Relaxed structures from a DFT study of interstitial Cu at the In core of the perfect 60° dislocation in InP (F-43m)

They can include metastable forms and reference structures, such as a clean host or a free molecule. Learned potentials proposed many of the starting structures, and made any amorphous part.

The defect in the dipole's cell (CuIn288P288, charge +1), relaxed in r2SCAN:
577
Lattice="19.6787 -20.5315 -0.9592 23.5939 20.5315 0.4259 0 0 16.707" pbc="T T T"
P 23.917 -3.859 -0.069
In 19.041 -2.974 -0.065
P 16.705 -3.883 0.04
In 26.309 -2.984 -0.033
P 21.699 -7.263 0.126
In 24.097 -6.419 0.105
P 31.595 -3.561 0.108
P 21.517 -17.535 0.213
In 23.974 -16.663 0.206
P 24.137 -14.093 0.226
In 26.582 -13.268 0.231
P 26.642 -10.676 0.196
In 21.769 -9.824 0.205
In 29.079 -9.829 0.228
P 29.124 -7.208 0.183
In 16.904 -6.42 0.207
In 31.548 -6.214 0.2
P 11.419 -0.628 0.24
In 16.812 -16.68 0.273
P 16.949 -14.127 0.34
In 19.343 -13.245 0.265
P 19.373 -10.688 0.263
In 14.621 -9.847 0.4
P 14.549 -7.318 0.411
In 34.231 -2.882 0.416
P 12.243 -10.71 0.538
In 12.059 -3.082 0.457
In 9.825 -6.614 0.644
P 42.142 -0.466 0.588
In 37.483 0.442 0.62
P 35.009 -0.407 0.701
P 7.41 -7.33 0.769
P 9.801 -4.126 0.804
P 38.005 2.96 0.773
In 5.356 -2.934 0.934
In 33.451 4.071 0.944
In 35.859 7.307 0.893
P 33.442 6.574 1.005
P 6.037 -0.448 1.144
In 1.321 0.464 1.109
P 31.094 3.183 1.069
In 31.017 10.687 1.109
In 8.567 0.384 1.166
P 9.212 2.899 1.194
In 28.662 7.355 1.177
P 28.62 9.877 1.209
In 11.792 3.604 1.274
P 11.773 6.257 1.25
P 26.314 6.423 1.305
In 14.188 7.208 1.318
P 14.209 9.827 1.255
P 21.487 9.812 1.343
In 16.648 10.671 1.325
In 23.886 10.692 1.309
P 23.953 13.247 1.348
P 16.731 13.256 1.331
In 26.347 14.151 1.3
P 16.855 2.956 1.441
In 26.449 3.881 1.358
P 19.116 6.389 1.381
In 21.519 7.252 1.371
In 19.18 14.093 1.37
P 19.408 16.655 1.44
P 26.544 16.699 1.397
In 21.867 17.546 1.442
P 14.92 -0.557 1.462
P 24.11 2.958 1.467
In 19.26 3.825 1.471
In 17.258 0.405 1.629
P 22.162 -0.464 1.72
P 29.326 -0.417 1.72
In 24.524 0.428 1.712
P 20.278 -3.852 2.04
In 22.655 -2.987 2.003
In 31.43 0.863 2.027
P 27.684 -3.805 2.06
In 15.496 -3.005 2.11
In 30.128 -2.885 2.124
P 25.372 -7.249 2.193
In 20.477 -6.403 2.209
In 27.789 -6.384 2.224
In 20.357 -16.662 2.307
P 20.523 -14.103 2.348
In 22.938 -13.238 2.315
P 22.988 -10.67 2.291
P 30.284 -10.733 2.323
In 25.408 -9.827 2.276
P 18.103 -7.278 2.297
P 32.739 -7.162 2.311
P 17.938 -17.57 2.353
In 15.806 -13.234 2.439
In 18.185 -9.825 2.356
P 15.804 -10.697 2.477
In 13.359 -6.478 2.512
In 35.214 -6.388 2.457
P 13.218 -3.958 2.524
P 35.401 -3.81 2.512
In 11.049 -9.906 2.642
In 37.921 -2.991 2.573
P 11.013 -7.4 2.714
P 38.569 -0.484 2.702
In 41.022 0.432 2.682
In 34.055 0.687 2.831
In 6.286 -6.44 2.876
In 8.773 -3.173 2.92
In 36.953 3.924 2.874
P 6.372 -3.907 3.003
P 34.559 3.167 3.01
P 37.013 6.449 2.966
In 32.261 7.379 3.109
P 2.446 -0.429 3.194
In 4.915 0.461 3.227
In 29.92 4.052 3.169
P 32.219 9.889 3.181
P 9.523 -0.731 3.285
P 5.479 2.991 3.252
In 7.988 3.791 3.278
P 8.105 6.378 3.282
P 29.87 6.558 3.251
In 10.57 7.175 3.332
In 13.01 10.742 3.331
In 27.447 10.727 3.31
In 13.553 0.255 3.423
P 13.136 2.84 3.384
P 15.451 6.37 3.422
In 25.115 7.281 3.397
P 17.863 9.809 3.418
P 25.069 9.829 3.391
In 20.284 10.665 3.432
P 27.482 13.263 3.375
In 22.784 14.111 3.445
P 27.649 3.013 3.452
In 15.55 3.781 3.497
In 22.895 3.841 3.543
P 22.737 6.394 3.46
In 17.874 7.233 3.46
P 20.367 13.23 3.455
P 23.012 16.667 3.522
In 25.433 17.588 3.497
P 20.516 2.967 3.577
P 18.541 -0.458 3.76
P 25.764 -0.469 3.834
In 20.91 0.426 3.772
In 28.08 0.506 3.768
P 23.934 -3.849 4.113
In 19.045 -2.974 4.107
In 26.34 -2.984 4.117
P 16.708 -3.882 4.216
P 21.707 -7.259 4.3
P 29.097 -7.194 4.312
In 24.108 -6.41 4.265
P 31.578 -3.566 4.272
P 21.517 -17.535 4.39
In 16.811 -16.68 4.45
In 23.974 -16.662 4.382
P 24.137 -14.093 4.401
In 26.583 -13.266 4.405
In 19.344 -13.244 4.441
P 19.376 -10.687 4.439
P 26.643 -10.675 4.368
In 21.772 -9.821 4.377
In 29.076 -9.813 4.392
In 16.899 -6.419 4.384
In 31.524 -6.22 4.371
P 11.419 -0.628 4.416
P 16.949 -14.126 4.517
In 14.62 -9.847 4.576
P 14.546 -7.318 4.587
In 12.059 -3.082 4.633
In 34.215 -2.886 4.59
P 12.242 -10.711 4.714
In 9.826 -6.614 4.821
P 42.142 -0.467 4.764
In 37.479 0.44 4.797
P 7.411 -7.33 4.946
P 35.004 -0.411 4.877
P 38.004 2.959 4.95
P 9.8 -4.126 4.981
In 5.356 -2.935 5.11
In 33.451 4.07 5.121
In 35.859 7.306 5.069
P 31.093 3.183 5.245
P 33.442 6.574 5.181
P 6.037 -0.449 5.32
In 8.567 0.382 5.342
In 1.321 0.464 5.285
In 31.017 10.687 5.286
P 9.212 2.896 5.371
P 11.777 6.247 5.43
In 28.662 7.355 5.353
P 14.211 9.825 5.433
P 28.62 9.877 5.386
In 11.793 3.598 5.452
In 26.449 3.881 5.534
P 26.314 6.423 5.482
In 14.189 7.206 5.496
In 21.519 7.251 5.545
P 21.487 9.811 5.519
In 16.649 10.67 5.502
In 23.885 10.691 5.485
P 23.953 13.247 5.525
P 16.733 13.254 5.506
In 19.18 14.092 5.546
In 26.347 14.15 5.476
P 14.919 -0.556 5.639
P 16.854 2.956 5.617
P 24.108 2.962 5.645
In 19.26 3.825 5.646
P 19.115 6.389 5.557
P 19.408 16.654 5.615
P 26.544 16.699 5.574
In 21.867 17.546 5.618
In 17.257 0.405 5.804
P 22.16 -0.462 5.897
P 29.325 -0.418 5.894
In 24.52 0.432 5.882
P 20.276 -3.852 6.216
In 22.652 -2.986 6.168
In 31.429 0.863 6.203
P 27.686 -3.805 6.251
In 15.495 -3.004 6.284
In 30.13 -2.885 6.298
In 25.407 -9.828 6.444
P 25.371 -7.25 6.362
In 20.474 -6.403 6.377
In 27.788 -6.385 6.364
P 17.937 -17.57 6.529
In 20.357 -16.663 6.483
P 20.522 -14.103 6.524
In 22.938 -13.239 6.489
P 22.988 -10.671 6.466
P 30.285 -10.735 6.485
In 18.184 -9.825 6.53
P 18.101 -7.278 6.471
P 32.737 -7.162 6.479
In 15.805 -13.235 6.615
In 35.213 -6.389 6.63
P 15.804 -10.697 6.653
In 13.359 -6.478 6.69
P 13.218 -3.958 6.7
P 35.4 -3.81 6.683
In 37.921 -2.991 6.747
In 11.049 -9.906 6.819
P 11.014 -7.4 6.891
P 38.569 -0.485 6.877
In 41.022 0.432 6.858
In 34.055 0.686 7.006
In 6.286 -6.44 7.052
In 8.773 -3.174 7.098
In 36.953 3.924 7.051
P 37.012 6.449 7.142
P 6.372 -3.907 7.18
P 34.559 3.167 7.187
In 29.919 4.051 7.345
In 32.261 7.379 7.285
P 2.446 -0.43 7.37
In 4.915 0.46 7.404
P 5.479 2.991 7.428
P 29.87 6.557 7.428
P 32.219 9.889 7.358
P 9.523 -0.731 7.462
In 7.988 3.79 7.454
P 8.105 6.377 7.457
In 10.571 7.173 7.503
In 13.01 10.742 7.506
In 27.447 10.727 7.487
In 13.553 0.256 7.602
P 13.136 2.84 7.564
P 27.648 3.01 7.628
P 15.451 6.37 7.601
P 22.736 6.398 7.637
In 17.874 7.233 7.637
In 25.115 7.282 7.574
P 17.863 9.809 7.596
P 25.069 9.83 7.567
In 20.285 10.665 7.609
P 20.367 13.23 7.631
P 27.482 13.263 7.552
In 22.784 14.111 7.621
In 15.55 3.781 7.674
In 22.892 3.846 7.718
P 23.012 16.667 7.698
In 25.433 17.588 7.673
P 20.515 2.969 7.753
P 18.538 -0.457 7.936
In 20.906 0.428 7.946
In 28.083 0.503 7.94
P 25.762 -0.464 8.014
P 23.913 -3.858 8.295
In 19.04 -2.974 8.281
In 26.304 -2.985 8.263
P 29.127 -7.215 8.438
In 24.089 -6.421 8.421
P 16.704 -3.883 8.391
P 31.592 -3.563 8.443
P 26.64 -10.679 8.539
In 21.767 -9.826 8.549
P 21.693 -7.264 8.473
In 31.549 -6.213 8.546
P 21.517 -17.535 8.566
In 16.811 -16.68 8.626
In 23.974 -16.664 8.558
P 24.136 -14.095 8.577
In 26.581 -13.27 8.579
In 19.342 -13.246 8.617
P 19.371 -10.689 8.615
In 29.079 -9.836 8.556
In 16.903 -6.42 8.562
P 11.419 -0.628 8.594
P 16.948 -14.127 8.693
In 14.621 -9.847 8.753
P 14.549 -7.318 8.765
In 12.059 -3.082 8.81
In 34.229 -2.884 8.765
P 12.243 -10.711 8.891
P 42.142 -0.467 8.94
In 9.825 -6.614 8.998
In 37.482 0.441 8.973
P 7.411 -7.33 9.123
P 35.008 -0.409 9.053
P 38.004 2.96 9.126
P 9.801 -4.126 9.158
In 35.859 7.306 9.246
In 5.356 -2.934 9.287
In 33.451 4.07 9.296
P 31.092 3.183 9.422
P 33.442 6.574 9.358
P 6.038 -0.448 9.497
In 8.569 0.383 9.519
In 1.321 0.464 9.461
P 9.213 2.899 9.548
In 28.663 7.356 9.53
In 31.018 10.687 9.463
In 11.793 3.604 9.631
P 11.773 6.257 9.61
P 14.209 9.827 9.611
P 28.62 9.878 9.563
In 26.451 3.882 9.71
P 19.115 6.39 9.735
P 26.314 6.423 9.659
In 14.189 7.207 9.673
In 21.519 7.252 9.723
P 21.487 9.812 9.697
In 16.649 10.671 9.679
In 23.886 10.692 9.662
P 23.953 13.247 9.702
P 16.731 13.256 9.681
In 19.18 14.092 9.722
In 26.347 14.151 9.653
P 14.919 -0.557 9.816
P 16.854 2.956 9.794
P 24.107 2.971 9.821
In 19.259 3.825 9.823
P 19.408 16.654 9.79
P 26.544 16.699 9.75
In 21.867 17.546 9.794
In 17.256 0.405 9.981
P 22.155 -0.458 10.073
P 29.326 -0.423 10.069
In 24.509 0.444 10.052
In 22.632 -2.981 10.345
In 27.746 -6.487 10.42
P 20.264 -3.854 10.392
In 31.433 0.861 10.371
P 25.332 -7.272 10.526
P 27.711 -3.833 10.454
In 15.495 -3.005 10.462
In 30.163 -2.877 10.474
P 22.974 -10.679 10.641
In 25.392 -9.851 10.614
In 20.481 -6.404 10.56
P 17.937 -17.571 10.706
In 20.356 -16.665 10.66
P 20.519 -14.106 10.701
In 22.934 -13.246 10.666
P 30.278 -10.71 10.673
In 18.185 -9.825 10.708
P 18.106 -7.278 10.651
P 32.741 -7.157 10.659
In 15.805 -13.235 10.792
P 15.805 -10.697 10.83
In 35.22 -6.386 10.808
In 13.359 -6.478 10.867
P 13.218 -3.958 10.877
P 35.406 -3.808 10.861
In 37.926 -2.99 10.924
In 11.05 -9.906 10.996
In 41.023 0.432 11.035
P 11.014 -7.4 11.068
P 38.57 -0.484 11.054
In 6.286 -6.44 11.229
In 34.057 0.687 11.182
In 36.953 3.924 11.227
In 8.773 -3.173 11.274
P 37.013 6.449 11.319
P 6.372 -3.906 11.357
P 34.559 3.167 11.363
P 2.447 -0.429 11.547
In 29.923 4.056 11.522
In 32.262 7.38 11.462
P 32.219 9.89 11.535
P 9.523 -0.731 11.639
In 4.916 0.461 11.58
P 5.48 2.993 11.605
In 7.989 3.793 11.632
P 8.104 6.383 11.635
P 29.871 6.56 11.605
P 13.136 2.841 11.74
In 10.568 7.184 11.687
P 25.069 9.83 11.744
In 13.013 10.746 11.686
In 27.447 10.727 11.664
P 27.482 13.263 11.729
In 13.553 0.256 11.779
P 27.652 3.015 11.806
P 15.452 6.37 11.777
P 22.736 6.398 11.815
In 17.875 7.233 11.814
In 25.115 7.282 11.751
P 17.864 9.81 11.773
In 20.285 10.666 11.786
P 20.367 13.231 11.808
In 22.784 14.112 11.798
P 20.514 2.97 11.931
In 15.551 3.781 11.851
In 22.891 3.846 11.898
P 23.012 16.668 11.875
In 25.433 17.588 11.85
P 18.538 -0.457 12.114
In 20.904 0.43 12.127
In 28.106 0.513 12.123
P 25.765 -0.411 12.188
P 23.893 -3.854 12.465
In 19.039 -2.973 12.462
In 26.242 -2.907 12.452
In 24.118 -6.411 12.622
Cu 28.179 -4.898 12.556
P 16.703 -3.883 12.569
P 31.606 -3.549 12.63
P 21.518 -17.534 12.743
In 23.975 -16.662 12.735
P 26.622 -10.669 12.721
In 21.771 -9.821 12.731
In 29.052 -9.827 12.743
P 21.715 -7.258 12.654
P 29.087 -7.119 12.668
In 16.902 -6.42 12.738
In 31.56 -6.204 12.727
In 16.812 -16.679 12.803
P 24.136 -14.092 12.755
In 26.582 -13.268 12.759
In 19.344 -13.243 12.795
P 19.375 -10.686 12.793
P 11.419 -0.628 12.771
P 16.949 -14.125 12.87
In 14.621 -9.847 12.93
P 14.548 -7.318 12.941
In 34.24 -2.877 12.944
In 12.059 -3.082 12.987
P 12.243 -10.711 13.068
P 42.143 -0.466 13.117
In 9.826 -6.614 13.175
P 35.01 -0.403 13.23
In 37.485 0.444 13.15
P 7.411 -7.33 13.299
P 9.801 -4.126 13.334
P 38.005 2.962 13.303
In 35.859 7.306 13.423
In 5.356 -2.934 13.464
In 33.452 4.07 13.474
P 33.442 6.574 13.535
In 1.322 0.464 13.639
P 31.093 3.183 13.599
In 31.018 10.688 13.639
P 6.037 -0.448 13.674
In 8.568 0.384 13.696
P 9.213 2.899 13.725
In 28.663 7.356 13.707
P 28.62 9.878 13.74
In 11.793 3.603 13.806
P 11.775 6.256 13.784
P 26.314 6.423 13.835
In 14.19 7.207 13.849
P 14.211 9.827 13.787
In 23.886 10.692 13.839
In 26.347 14.151 13.83
In 26.451 3.882 13.889
P 19.116 6.39 13.912
In 21.519 7.252 13.901
P 21.487 9.812 13.873
In 16.651 10.671 13.856
P 23.953 13.248 13.878
P 16.733 13.256 13.86
In 19.182 14.093 13.9
P 26.544 16.699 13.927
P 14.92 -0.557 13.993
P 16.855 2.956 13.971
P 24.107 2.969 14.001
In 19.26 3.825 14.002
P 19.409 16.655 13.969
In 21.868 17.546 13.972
In 17.257 0.405 14.16
P 22.156 -0.459 14.251
P 29.329 -0.42 14.254
In 24.51 0.444 14.255
In 22.635 -2.982 14.536
P 20.266 -3.854 14.572
P 27.714 -3.815 14.59
In 15.495 -3.005 14.64
In 31.433 0.865 14.56
P 25.353 -7.26 14.733
In 20.481 -6.404 14.736
In 30.17 -2.871 14.67
In 20.357 -16.663 14.837
In 22.936 -13.242 14.845
P 22.98 -10.674 14.823
P 30.276 -10.708 14.843
In 25.397 -9.839 14.815
P 18.107 -7.278 14.826
P 32.742 -7.157 14.839
P 17.938 -17.57 14.883
P 20.521 -14.104 14.878
In 18.185 -9.825 14.886
In 27.77 -6.455 14.856
In 15.806 -13.234 14.97
P 15.805 -10.697 15.007
In 13.359 -6.478 15.043
In 35.22 -6.385 14.986
P 35.406 -3.807 15.041
P 13.218 -3.958 15.054
In 37.926 -2.99 15.103
In 11.049 -9.906 15.173
P 11.014 -7.4 15.245
P 38.571 -0.483 15.232
In 41.024 0.433 15.212
In 6.286 -6.44 15.406
In 34.059 0.688 15.362
In 36.954 3.925 15.405
P 6.372 -3.906 15.533
In 8.773 -3.173 15.451
P 34.56 3.169 15.541
P 37.013 6.45 15.496
In 32.261 7.378 15.639
P 2.446 -0.429 15.724
In 29.92 4.051 15.7
P 32.219 9.889 15.711
P 9.523 -0.731 15.816
In 4.916 0.461 15.758
P 5.479 2.993 15.782
In 7.989 3.793 15.808
P 8.104 6.383 15.812
P 29.87 6.557 15.782
In 27.447 10.727 15.841
P 13.136 2.84 15.916
In 10.568 7.186 15.856
In 25.115 7.282 15.928
P 17.864 9.81 15.95
P 25.069 9.83 15.921
In 13.012 10.747 15.859
P 27.482 13.263 15.906
In 13.553 0.255 15.955
P 27.649 3.01 15.983
In 15.551 3.781 16.028
P 15.452 6.37 15.954
P 22.736 6.398 15.992
In 17.875 7.233 15.991
In 20.285 10.666 15.963
P 20.367 13.231 15.986
In 22.784 14.112 15.975
In 25.433 17.588 16.027
P 20.515 2.968 16.109
In 22.892 3.846 16.078
P 23.012 16.668 16.053
P 18.539 -0.458 16.291
In 20.907 0.428 16.307
In 28.085 0.504 16.302
P 25.767 -0.47 16.36
